Simulation summary

Formula & Symmetry & Theory & Result \\
\hline
MnAsO₄·H₂O & C2/c & r2SCAN+U & 1D u_rms(Mn) at 298 K 0.078 angstrom; 1D u_rms(H) at 298 K 0.155 angstrom; 1D u_rms(As) at 298 K 0.073 angstrom; 1D u_rms(O) at 298 K 0.100 angstrom \\
SmMoO₄Cl & C2/m & r²SCAN & 1D u_rms(Sm) at 298 K 0.086 angstrom; 1D u_rms(Mo) at 298 K 0.086 angstrom; 1D u_rms(O) at 298 K 0.125 angstrom; 1D u_rms(Cl) at 298 K 0.145 angstrom \\
SbB₃O₆ & C2 & r²SCAN & 1D u_rms(Sb) at 298 K 0.080 angstrom; 1D u_rms(B) at 298 K 0.081 angstrom; 1D u_rms(O) at 298 K 0.099 angstrom \\
Cd₄BeTe₅ & I-4 & r2SCAN+rVV10 & 1D u_rms(Cd) at 298 K 0.145 angstrom; 1D u_rms(Be) at 298 K 0.124 angstrom; 1D u_rms(Te) at 298 K 0.121 angstrom \\
NiGaS₂ & I2₁2₁2₁ & r²SCAN & 1D u_rms(Ni) at 298 K 0.106 angstrom; 1D u_rms(Ga) at 298 K 0.094 angstrom; 1D u_rms(S) at 298 K 0.090 angstrom \\
Al₄GeS₇ & Pmn2₁ & r²SCAN & 1D u_rms(Al) at 298 K 0.108 angstrom; 1D u_rms(Ge) at 298 K 0.126 angstrom; 1D u_rms(S) at 298 K 0.142 angstrom \\
selenium dioxide & P2₁2₁2₁ & r2SCAN+rVV10 & 1D u_rms(Se) at 298 K 0.103 angstrom; 1D u_rms(O) at 298 K 0.131 angstrom \\
Cu₂CdSnSe₃S & Cm & r²SCAN & 1D u_rms(Cu) at 298 K 0.141 angstrom; 1D u_rms(Cd) at 298 K 0.130 angstrom; 1D u_rms(Sn) at 298 K 0.101 angstrom; 1D u_rms(Se) at 298 K 0.108 angstrom; 1D u_rms(S) at 298 K 0.107 angstrom \\
Cu₂ZnSiTe₂Se₂ & C2 & r²SCAN & 1D u_rms(Cu) at 298 K 0.126 angstrom; 1D u_rms(Zn) at 298 K 0.117 angstrom; 1D u_rms(Si) at 298 K 0.092 angstrom; 1D u_rms(Te) at 298 K 0.096 angstrom; 1D u_rms(Se) at 298 K 0.097 angstrom \\
AgCuGa2Te2Se2 & C2 & r2SCAN+rVV10 & 1D u_rms(Ag) at 298 K 0.157 angstrom; 1D u_rms(Cu) at 298 K 0.143 angstrom; 1D u_rms(Ga) at 298 K 0.111 angstrom; 1D u_rms(Te) at 298 K 0.110 angstrom; 1D u_rms(Se) at 298 K 0.111 angstrom \\
SrAg₂SiSe₄ & I222 & r2SCAN+rVV10 & 1D u_rms(Ag) at 298 K 0.170 angstrom; 1D u_rms(Sr) at 298 K 0.135 angstrom; 1D u_rms(Si) at 298 K 0.102 angstrom; 1D u_rms(Se) at 298 K 0.118 angstrom \\
CuAu2PS4 & P1 & r²SCAN & 1D u_rms(Cu) at 298 K 0.146 angstrom; 1D u_rms(Au) at 298 K 0.130 angstrom; 1D u_rms(P) at 298 K 0.094 angstrom; 1D u_rms(S) at 298 K 0.112 angstrom \\
BaAg₂SiSe₂S₂ & C2 & r2SCAN+rVV10 & 1D u_rms(Ag) at 298 K 0.177 angstrom; 1D u_rms(Ba) at 298 K 0.114 angstrom; 1D u_rms(Si) at 298 K 0.098 angstrom; 1D u_rms(Se) at 298 K 0.111 angstrom; 1D u_rms(S) at 298 K 0.114 angstrom \\
ordered BeSnAs₁.₅P₀.₅ & C2 & r²SCAN & 1D u_rms(Be) at 298 K 0.095 angstrom; 1D u_rms(Sn) at 298 K 0.084 angstrom; 1D u_rms(As) at 298 K 0.082 angstrom; 1D u_rms(P) at 298 K 0.082 angstrom \\
FeV₃O₈ & Cm & r2SCAN+U & 1D u_rms(Fe) at 298 K 0.066 angstrom; 1D u_rms(V) at 298 K 0.063 angstrom; 1D u_rms(O) at 298 K 0.083 angstrom \\
B20 RuGe & P213 & r²SCAN & 1D u_rms(Ru) at 298 K 0.060 angstrom; 1D u_rms(Ge) at 298 K 0.068 angstrom \\